r²SCAN+D4 gives ScSiTe (space group P-3m1) a modulus of rigidity (G) of 18 GPa and an elastic modulus of 46 GPa.
r²SCAN+rVV10 predicts that Bi₆LaSr₇Br₂ (space group P4/mmm) has an atomic volume of 37.3 Å3/atom.
G₀W₀@r²SCAN predicts that ScAgCd (space group I4mm) (start: r²SCAN) has a G0W0 quasiparticle lifetime of electrons 2 eV above the Fermi level of 2.2 fs, a G0W0 electron inelastic mean free path at 2 eV of 0.4 nm, a G0W0 hole lifetime at 2 eV of 6.9 fs, a G0W0 hole inelastic mean free path at 2 eV of 4.8 nm and a G0W0 electron inelastic mean free path at 5 eV of 0.4 nm.
r²SCAN predicts that perovskite VSrO₃ has a √⟨v_F²⟩ of 4.14 10⁵ m/s, an a-axis plasma frequency of 3.27 eV, an unscreened plasma frequency along b of 3.27 eV and a plasma frequency for light polarized along c of 3.27 eV.